First-principles data

| Crystal | Space group | Method | Field gradient Vzz (Al) [×10²¹ V/m²] | Field gradient's asymmetry (Al) | Quadrupole coupling size (Al) [MHz] | Highest NQR line (Al) [MHz] |
|---|---|---|---|---|---|---|
| Al2RuFe | P4/mmm | r²SCAN | -0.88 | 0.65 | 3.12 | 0.873 |